| Compound | Symmetry | Case | Functional | Remark | Result |
|---|---|---|---|---|---|
| Al$_3$Sc | Pm$\bar{3}$m, #221 | L1_2 structure, at 8 GPa hydrostatic pressure, uniaxial tension along [111], other stresses relaxed, stress and strain measured from the pressurized state | RPBE | not checked against measurements | ideal tensile strength σ$_{ideal}$ at the first Cauchy stress maximum 22.4 GPa; engineering strain corresponding to the ideal tensile strength 32.5 % |
| rock-salt MgO | - | Na-vacancy pair (Na$_\text{Mg}$–V$_\text{Mg}$), charge 0, spin 3/2, about Cs symmetry, nucleus: O with 4 Mg at 2.02 to 2.17 Å and 1 Na at 2.25 Å, with the most spin, mean of 2 alike | hybrid DFT (HSE06) | - | N$_p$↑ − N$_p$↓ in the atom's PAW sphere 0.640 electrons |
| amorphous In-Ga-Zn oxide (In:Ga:Zn = 1:2:1) | - | O atom (bonded to 1 In, 1 Ga and 1 Zn; 2.68 Å from the defect) at an O vacancy (charge +2; the missing O was bonded to 1 In, 1 Ga and 1 Zn; nearest metals In at 2.1 Å, Zn at 2.3 Å, Ga at 2.6 Å, Ga at 3.7 Å and Ga at 3.9 Å) | DFT (r2SCAN) | not checked against measurements; a learned potential made the glass; without the cell's charged background, about 0.2 eV higher per unit of positive charge; with the core hole its sign may differ | O 1s binding energy shift in the initial-state approximation, relative to the O mean in the pristine film -0.28 eV; initial-state O 1s core-level binding energy shift relative to the same atom in the defect-free structure 0.27 eV |
| gaseous ZnEt2 | - | name: diethylzinc (DEZ) | binary-encounter-Bethe (BEB) theory on G0W0 levels//ωB97X-D3(BJ) | not checked against measurements | total electron-impact ionization cross section at 10 eV 0.204 Å²; total electron-impact ionization cross section at 12 eV 0.695 Å²; total electron-impact ionization cross section at 15 eV 2.34 Å²; total electron-impact ionization cross section at 20 eV 5.75 Å²; total electron-impact ionization cross section at 30 eV 10.7 Å²; total electron-impact ionization cross section at 50 eV 14.7 Å² |
| monoclinic HfO$_2$ | P2$_1$/c, #14 | Ba-S pair (Ba$_\text{Hf}$–S$_\text{O}$), charge +1, spin 1/2, on the O site with 3 Hf at a mean 2.08 Å, about C1 symmetry, nucleus: O with 1 S at 2.02 Å and 3 Hf at 2.14 to 2.22 Å, 2.02 Å from the atom with the most spin | r2SCAN on HSE06 geometries | this charge is never the stable one | ¹⁷O quadrupolar coupling constant C$_Q$ -4.06 MHz; ∫(ρ↑ − ρ↓) dV over the atom's Voronoi cell 0.176 electrons |
| Cu | Fm$\bar{3}$m, #225 | cleavage along a (100) plane doped with La at Cu sites, Γ_La = 3.92 nm⁻² (1 per 4 primitive 2D cells), cell charge q = 0, cleaved between atomic planes spaced by 1.79 Å | RPBE on rescaled r2SCAN geometries | not checked against measurements | relaxed work of separation W$_{sep}$ (both surfaces combined) 0.931 J/m² |
| c-BN | - | substitutional Cr impurity at the B site (Cr$_\text{B}$), charge 0, spin 3/2, about C2v symmetry, nucleus: B with 4 N at 1.53 to 1.58 Å, 2.66 Å from the atom with the most spin, mean of 4 alike | hybrid DFT (HSE06) | in a test radical the isotropic part was over 25% off the all-electron value | principal ¹¹B hyperfine coupling constant of smallest magnitude 4.81 MHz; intermediate-magnitude principal value of the ¹¹B hyperfine tensor 5.12 MHz; ¹¹B principal hyperfine component A$_{zz}$ (largest in magnitude) 8.87 MHz; part of the ¹¹B hyperfine constant a$_{iso}$ due to core-electron spin polarization -0.29 MHz |
| the reaction MoCp(CO)2(NO)* + O* → MoCp(CO)(NO)* + CO2* on Mo(110) precovered with 4.6 O per nm² | - | 1.75 nm² cell | rev-vdW-DF2 | this method missed its lab check on clean surfaces' barriers; the barrier may be too high, as the path starts above the reactants' lowest state | E$_{TS}$ − E$_{IS}$, with the reactants adsorbed separately as the initial state 3.13 eV |
| Mo$_3$Si | Pm$\bar{3}$n, #223 | nickel impurity atoms dissolved, Δμ$_i$ ≤ 0 and vacancy E$_f$ ≥ 0 as the only bounds on the rich limits, no limits from other compounds | PBEsol on r2SCAN geometries | the same calculation in r2SCAN missed its lab check; this route is in doubt | Mo-rich equilibrium activation enthalpy of diffusion via V_Mo, with its most stable site as the zero of energy 5.48 eV; activation energy for Mo-vacancy-mediated diffusion at equilibrium under Si-rich conditions, referenced to the most stable site 3.51 eV |
| bare Ag(111) | - | ordered monolayer of the alkyne C6H10 (R-C≡CH → RCC* + ½ H2, R = butyl), 5.56 molecules per nm², 2 per cell | r2SCAN+rVV10 on rev-vdW-DF2 geometries | not checked against measurements | monolayer formation energy per molecule from the uncoated substrate and the vapor (negative values favorable) -0.47 eV; bare-substrate work function 4.53 eV |
| reconstructed a-SiO$_2$ surface with OH, further modified with 0.7 HF per nm² | - | recoil ejection of SiF(OH) from the surface, outward momentum normal to the surface imparted to the entire SiF(OH) moiety, attached via 2 Si–O bonds with its Si lying 2.58 Å beneath the topmost atom, 1.45 nm² simulation cell, 0 K | PBEsol on r2SCAN geometries | not checked against measurements; a learned potential made the glass | rigid separation energy of neutral SiF(OH) from the surface (no atoms relaxed) 10.84 eV |
| reaction Al(CH$_3$)ClF* → Al(CH$_3$)F* + Cl* on Al-terminated D023-ZrAl$_3$(110) | - | - | rev-vdW-DF2 | this method missed its lab check | E$_{TS}$ − E$_{IS}$, with the adsorbed reactant as initial state 0.14 eV; E$_{TS}$ relative to the gas-phase reactant -1.85 eV |
| 3C-SiC | - | substitutional F impurity at the C site (F$_\text{C}$), charge state +2, 1 unpaired electron | DFT (r2SCAN) | rough, as an atom is too loosely held to be harmonic | smallest eigenvalue of the on-site force-constant matrix of F 1.7 eV/Å²; on-site force constant of F along the intermediate principal axis 1.7 eV/Å²; on-site force constant of F along the stiffest direction 6.3 eV/Å² |
| dicobalt hexacarbonyl tert-butylacetylene adsorbed on fluorinated rutile TiO2(110), with 5.2 terminal F and 5.2 bridging F per nm² | - | coverage 0.65 × 10¹⁴ cm⁻², molecular state | r2SCAN+rVV10 | the gap nearly closes, so it's sensitive to the cell and method; the surface is metastable, as it has a lower form | net QTAIM charge of the adsorbate 0.54 e; change in vacuum level on adsorption -1.23 eV; adsorbate spin magnetic moment from Hirshfeld partitioning (absolute value) 0.51 μB |
| bare Pd(111) | - | ordered monolayer of the carboxylic acid C5H10O2 (R-COOH → RCOO* + ½ H2, R = butyl) | optB88-vdW on rev-vdW-DF2 geometries | this kind of calculation missed its lab check; r2SCAN+rVV10's magnetism here may be an artefact | surface coverage that minimizes the energy per molecule (out of 3.81, 4.36 and 5.09) 4.36 molecules/nm² |
| bond-breaking step SiH$_4$* → SiH$_3$* + H* on chlorine-precovered rhodium (211), 5.6 Cl nm⁻² | - | 1.07 nm² surface supercell | harmonic transition-state theory on optB88-vdW//rev-vdW-DF2 | the same calculation in rev-vdW-DF2 missed its lab check on clean surfaces' barriers; any barrier to entering the layer is left out; no saddle, as the path falls straight to the products | log10 of the reactive sticking probability at 300 °C, assuming no blocking by the layer -0.6 |